Calculated properties

aqueous species Ir(NH3)(OH)(H2O)4²⁺, geometry: octahedral, multiplicity: 1 / ωB97M-V/SMD//B3LYP-D4 with no outer waters / WBI of the Ir–N bond to ammonia 0.53 / Ir–hydroxido Wiberg BO 0.58 / min. Ir–O(aqua) Wiberg bond order (WBO) 0.28 / maximum Ir–OH₂ Wiberg bond index 0.38
[Ir(NH3)(H2O)5]⁴⁺ in the aqueous phase, octahedral coordination, spin doublet / ωB97M-V/SMD//B3LYP-D4 with no outer waters / WBI of the Ir–N bond to ammonia 0.57 / min. Ir–O(aqua) Wiberg bond order (WBO) 0.34 / maximum Ir–OH₂ Wiberg bond index 0.52